Computed values

an As-vacancy defect near the Al₂O₃–In₀.₅Ga₀.₅As(001) (cation-terminated) interface (site bound to 2 Ga and 2 In in In₀.₅Ga₀.₅As, 1.9 Å from interface 2, where its lower cation-terminated (001) face meets Al₂O₃) was studied in hybrid DFT (HSE06) (remark: one site in one model; one charge is only metastable; the defect moves or rebonds away from this site; includes a wider rearrangement of the stack; this method missed its lab check; includes rebonding), where its trap energy ET − Ev in In₀.₅Ga₀.₅As band-edge reference, vertical transition -2 → -3 equals 1.37 eV, its E_rel (q: -2 → -3, after the vertical transition) equals 0.54 eV, its trap energy ET − Ev in In₀.₅Ga₀.₅As band-edge reference, vertical transition -3 → -2 equals 0.45 eV, its E_rel (q: -3 → -2, after the vertical transition) equals 0.39 eV and its total mass-weighted displacement, -2/-3 equals 38.5 amu^½ Å.